First-principles data

PBEsol predicts that trigonal tellurium (P3221) (uniaxially strained by +1.6% along [11-20]) has an E_strained − E_unstrained of 0.583 meV/atom and a uniaxial stress (tension positive) of 0.464 GPa.
GFN1-xTB (tight binding) predicts that ordered In0.2Al0.8P0.4As0.6 (R3m) (uniaxially strained by +2% along [0001]) has an E_strained − E_unstrained of 2.815 meV/atom and a uniaxial stress (tension positive) of 2.010 GPa.
PBEsol predicts that TaNbC (P3m1) (ε_biax = +4.5% in the (10-10) plane, all other strains zero) has an E_strained − E_unstrained of 91.80 meV/atom and an average in-plane stress (tensile positive) of 21.46 GPa.
SevenNet-0 (machine-learned potential) predicts that BaPbSn2O6 (I-42m) (+3% biaxial strain in the (001) plane, other dimensions held) has an E_strained − E_unstrained of 24.87 meV/atom and an average in-plane stress (tensile positive) of 8.506 GPa.